r2SCAN+rVV10 gives the reaction Sb(CH3)3(g) → Sb(CH3)2* + CH3* (dissociative adsorption; Sb(CH3)2 goes to the Ge adatom and CH3 to the Ge rest atom) at an adatom and the nearest rest atom (bare Ge and bare Ge) on clean germanium (111) surface with a 2×2 array of adatoms (1.66 nm² supercell) a Sb–Ge distance for the bond formed in the reaction, in the product of 2.67 Å and a C–Ge distance for the bond formed in the reaction, in the product of 1.97 Å.